Calculated properties

1. ordered Ga0.25Al0.75P (P-43m, cubic), point defect Cr_Al, ordered structure, atoms exchanged with the bulk elements: rev-vdW-DF2 with HSE06 band edges (remark: not checked against measurements) ΔH_f (E_F = E_VBM + E_g/2) 2.25 eV, equilibrium charge state for a mid-gap Fermi level 0.00 e
2. Al4Sb3As (P-43m), Hf on Al's site, an ordered alloy, with the pure elements as reservoirs: r²SCAN+rVV10 with HSE06 band edges (remark: not checked against measurements) ΔH_f (E_F = E_VBM + E_g/2) 1.07 eV, equilibrium charge state for a mid-gap Fermi level 1 e
3. rhombohedral Bi2Se3 (R-3m), Sb on Se's site, on the 6c site with 3 Bi neighbours at a mean 2.85 Å, in the growth that favours it most, with chemical potentials relative to the elements of 0 eV for Sb and -0.71 eV for Se: r²SCAN+rVV10 with HSE06 band edges (remark: not checked against measurements) ΔH_f (E_F = E_VBM + E_g/2) 0.66 eV
4. YAG (YAG) (Ia-3d, cubic), point defect Cr_Y, Δμ_i = 0 for all elements, relative to the elemental phases: rev-vdW-DF2 with HSE06 band edges (remark: not checked against measurements) ΔH_f (E_F = E_VBM + E_g/2) 6.09 eV, equilibrium charge state for a mid-gap Fermi level 0.00 e
5. ordered GeSe0.25S0.75 (P-1, triclinic), point defect F_i, ordered structure, atoms exchanged with the bulk elements: r²SCAN+rVV10 with HSE06 band edges (remark: a lower state may be missing; not checked against measurements) ΔH_f (E_F = E_VBM + E_g/2) -2.38 eV, equilibrium charge state for a mid-gap Fermi level 1 e
6. MgZn7Se8 (F-43m), Bi on Mg's site, an ordered alloy, with the pure elements as reservoirs: HSE06 (remark: not checked against measurements) ΔH_f (E_F = E_VBM + E_g/2) 3.47 eV, equilibrium charge state for a mid-gap Fermi level 1 e, E_f(q = +1, E_F = E_VBM) 2.23 eV, E_f(q = 0, E_F = E_VBM) 4.41 eV
7. luzonite Ga0.75Al0.25As (P-43m, cubic), point defect P_As, ordered structure, atoms exchanged with the bulk elements: HSE06 (remark: not checked against measurements) ΔH_f (E_F = E_VBM + E_g/2) -0.13 eV, equilibrium charge state for a mid-gap Fermi level 0.00 e, E_f(q = 0, E_F = E_VBM) -0.13 eV